Q: What does r2SCAN meta-GGA give for RuAsSe (space group P2₁/c)?
A: The calculated VBM–CBM gap is 0.7 eV.

Q: What does HSE06 hybrid DFT give for the (110) surface of Ti2FePt (space group P4/mmm) (4.0 Å film)?
A: The calculated VBM–CBM gap is 0.0 eV.

Q: What does HISS give for LaNiRuGe₂(100) surface (space group I-4m2) (8.1 Å thick)?
A: The calculated VBM–CBM gap is 0.0 eV.

Q: What does DFT-LDA give for Sr3CaAu2Zn6 (space group Pm)?
A: The calculated VBM–CBM gap is 0.0 eV.

Q: What does HSE06 hybrid DFT give for dibarium silicate(010) surface (space group P2₁/m) (8.5 Å thick)?
A: The calculated VBM–CBM gap is 4.6 eV.

Task: estimate the HSE06 hybrid DFT result for PtPdSi₄(11-20) surface (space group R-3m) (8.2 Å thick).
Answer: calculated VBM–CBM gap 0.0 eV

Task: estimate the HSE03 result for CaMgPH (space group P4/nmm).
Answer: calculated VBM–CBM gap 1.6 eV

Q: What does HSE06 hybrid DFT give for the (111) surface of UAl3 (space group Pm-3m) (4.9 Å film) (remark: not the ground state)?
A: The calculated VBM–CBM gap is 0.0 eV.
In experiments on bulk UAl3 (Pm-3m), the band gap is 0 eV (a metal, no gap).

Q: What does DFT-LDA give for zinc blende cobalt mononitride?
A: The calculated VBM–CBM gap is 0.0 eV.

Q: What does HISS give for Co₃ZnGa₂ (space group P4/mmm)?
A: The calculated VBM–CBM gap is 0.0 eV.

Task: estimate the r2SCAN meta-GGA result for LiF₂H (space group R-3m).
Answer: calculated VBM–CBM gap 9.2 eV

Task: estimate the PBEsol+DMFT result for Rh₈Sn(001) surface (space group I4/mmm) (5.8 Å thick).
Answer: calculated VBM–CBM gap 0.0 eV

Task: estimate the HSE06 hybrid DFT result for Sc₃Ag₂Ga₄(110) surface (space group C2/m) (11.8 Å thick).
Answer: calculated VBM–CBM gap 0.0 eV

Q: What does PBEsol+DMFT give for MnNiGe(001) surface (space group Pnma) (7.0 Å thick)?
A: The calculated VBM–CBM gap is 0.0 eV.

Task: estimate the CAM-B3LYP result for ZnInAsSe (space group R3m).
Answer: calculated VBM–CBM gap 3.4 eV

Task: estimate the HSE06 hybrid DFT result for IrSbAs(100) surface (space group P2₁/c) (11.6 Å thick).
Answer: calculated VBM–CBM gap 0.2 eV
When bulk IrSbAs (phase not stated) is measured, the band gap is 0.4 eV (ceramic, approximate thermal gap, sintered sample, data up to 800 K, resistivity versus temperature).